We ran DFT (PBEsol) on CO4Si (P2) (under biaxial strain of +4.5% in the (001) plane) and found that its strain energy E_s is 23.27 meV/atom and its avg. in-plane stress (+ = tension) is 8.367 GPa.
We ran DFT (PBEsol) on As3Ga3In2P2 (Cm) (under biaxial strain of +1.5% in the (010) plane) and found that its strain energy E_s is 4.446 meV/atom and its avg. in-plane stress (+ = tension) is 2.060 GPa.
We ran HSE06 hybrid DFT on Ga8P3NAs4 (R3m) (+1.5% biaxial strain in the (0001) plane) (remark: doubtful: it includes the strain energy of another functional's geometry) and found that its strain energy E_s is 1.791 meV/atom.
When tetragonal BaTiO3 (P4mm) (-1.5% biaxial strain in the (100) plane) is calculated with PET-MAD-S 1.6 (machine-learned potential), the strain energy E_s is 4.299 meV/atom and the avg. in-plane stress (+ = tension) is -3.726 GPa.
When N2TiZr (R-3m) (under biaxial strain of -3.6% in the (0001) plane, other dimensions fixed) is calculated with SevenNet-0 (machine-learned potential), the strain energy E_s is 53.27 meV/atom and the avg. in-plane stress (+ = tension) is -23.33 GPa.
We ran SevenNet-0+D3(BJ) (machine-learned potential) on Ba2ZrTiO6 (Fm-3m) (-3.6% uniaxial strain along [001], other dimensions held) and found that its strain energy E_s is 18.47 meV/atom and its uniaxial stress (+ tensile, − compressive) is -12.59 GPa.
We ran PET-OMat-S (machine-learned potential) on InTe (Fm-3m) (-2% uniaxial strain along [001]) and found that its strain energy E_s is 2.128 meV/atom and its uniaxial stress (+ tensile, − compressive) is -1.159 GPa.
We ran PET-MAD-S 1.6 (machine-learned potential) on CHf2In MAX phase (under biaxial strain of +4.5% in the (0001) plane) and found that its strain energy E_s is 53.43 meV/atom and its avg. in-plane stress (+ = tension) is 10.50 GPa.
When AlFe2O4 spinel (under biaxial strain of -0.75% in the (111) plane) is calculated with CHGNet 0.3.0 (machine-learned potential), the strain energy E_s is -2.304 meV/atom and the avg. in-plane stress (+ = tension) is -0.722 GPa.
When CsAuAgCl3 (Ama2) (+2.4% biaxial strain in the (001) plane) is calculated with MACE-MPA-0 (machine-learned potential), the strain energy E_s is 1.900 meV/atom and the avg. in-plane stress (+ = tension) is 0.346 GPa.
When CrTiCN (Pmmm) (+2.4% biaxial strain in the (001) plane) is calculated with PET-OMat-S (machine-learned potential), the strain energy E_s is 16.99 meV/atom and the avg. in-plane stress (+ = tension) is 11.70 GPa.
When FePt (R-3m) (under biaxial strain of -2% in the (0001) plane) is calculated with MEAM (force field) (remark: not the ground state), the strain energy E_s is 13.21 meV/atom and the avg. in-plane stress (+ = tension) is -8.151 GPa.
When Ga4O8Sn (C2/m) (under biaxial strain of +4.5% in the (100) plane) is calculated with MACE-MPA-0 (machine-learned potential), the strain energy E_s is 39.27 meV/atom and the avg. in-plane stress (+ = tension) is 11.30 GPa.
We ran PET-OMAD-S (machine-learned potential) on galena (PbS) ([110] axis strained uniaxially by +1%) and found that its strain energy E_s is 0.358 meV/atom and its uniaxial stress (+ tensile, − compressive) is 0.438 GPa.
When Hf2S8TiZr (P2/m) (under biaxial strain of -3% in the (001) plane, other dimensions fixed) is calculated with SevenNet-0+D3(BJ) (machine-learned potential), the strain energy E_s is 21.03 meV/atom and the avg. in-plane stress (+ = tension) is -5.729 GPa.
When α-N4Si3 (P31c) ([11-20] axis strained uniaxially by -0.8%) is calculated with GFN1-xTB (tight binding), the strain energy E_s is 0.553 meV/atom and the uniaxial stress (+ tensile, − compressive) is -1.927 GPa.
We ran PBE+D3 on α-SnO (P4/nmm) (-0.75% biaxial strain in the (001) plane) and found that its strain energy E_s is 1.051 meV/atom and its avg. in-plane stress (+ = tension) is -1.182 GPa.
We ran DFT (PBE) on O6Pb2SnZr (Pmm2) (uniaxial strain ∥ [100]: +1.5%, transverse dimensions constant) and found that its strain energy E_s is 1.989 meV/atom and its uniaxial stress (+ tensile, − compressive) is 3.221 GPa.
We ran MACE-MPA-0 (machine-learned potential) on Ru3Si2Y (P6/mmm) (under biaxial strain of -1.5% in the (11-20) plane, other dimensions fixed) and found that its strain energy E_s is 10.02 meV/atom and its avg. in-plane stress (+ = tension) is -6.805 GPa.
When LaGaO3 (Imma) (-0.8% biaxial strain in the (010) plane) is calculated with DFT (PBEsol), the strain energy E_s is 1.671 meV/atom and the avg. in-plane stress (+ = tension) is -2.564 GPa.
We ran PET-OMat-S (machine-learned potential) on Ba2Sn3 (Immm) (under biaxial strain of +0.8% in the (010) plane) and found that its strain energy E_s is 0.937 meV/atom and its avg. in-plane stress (+ = tension) is 0.497 GPa.
When AlAs (under biaxial strain of +2% in the (111) plane) is calculated with WC, the strain energy E_s is 8.825 meV/atom and the avg. in-plane stress (+ = tension) is 2.949 GPa.
We ran PET-MAD-S 1.6 (machine-learned potential) on an ultrathin sheet of NbS2Te2W (biaxial in-plane strain ε = -0.5%) and found that its strain energy E_s is 0.615 meV/atom and its mean normal membrane stress (tension positive) is -0.588 N/m.
When rock-salt TiN (Fm-3m) (-1.5% uniaxial strain along [001]) is calculated with MEAM (force field), the strain energy E_s is 4.293 meV/atom and the uniaxial stress (+ tensile, − compressive) is -9.838 GPa.
We ran SevenNet-0 (machine-learned potential) on Ge5Si3 (P3m1) (+0.8% uniaxial strain along [1-100]) and found that its strain energy E_s is 0.337 meV/atom and its uniaxial stress (+ tensile, − compressive) is 0.604 GPa.
When cubic CdCl3Cs (under biaxial strain of -3% in the (001) plane) is calculated with SevenNet-l3i5+D3(BJ) (machine-learned potential), the strain energy E_s is 11.18 meV/atom and the avg. in-plane stress (+ = tension) is -2.177 GPa.
When GeSnTe2 (P4/mmm) (under biaxial strain of +3% in the (001) plane, other dimensions fixed) is calculated with vdW-DF2, the strain energy E_s is 17.44 meV/atom and the avg. in-plane stress (+ = tension) is 2.526 GPa.
We ran MACE-MPA-0 (machine-learned potential) on LaY (P3m1) (under +2.25% shear between [1-100] and [11-20]) and found that its strain energy E_s is 1.060 meV/atom and its shear component of the stress tensor is 0.431 GPa.
When ClMg2N (R-3m) (under +3% shear between [11-20] and [1-100]) is calculated with DFT-LDA, the strain energy E_s is 3.512 meV/atom and the shear component of the stress tensor is 2.751 GPa.
When CoNiSi4 (R-3m) (under biaxial strain of +2% in the (0001) plane) is calculated with GFN1-xTB (tight binding), the strain energy E_s is 7.086 meV/atom and the avg. in-plane stress (+ = tension) is 3.803 GPa.
When hafnon (HfO4Si) (under +2.25% shear between [100] and [001]) is calculated with r2SCAN meta-GGA, the strain energy E_s is 1.981 meV/atom and the shear component of the stress tensor is 2.616 GPa.
We ran Stillinger-Weber (force field) on ZnTe (P63mc) (-1% biaxial strain in the (0001) plane) and found that its strain energy E_s is 1.528 meV/atom and its avg. in-plane stress (+ = tension) is -0.872 GPa.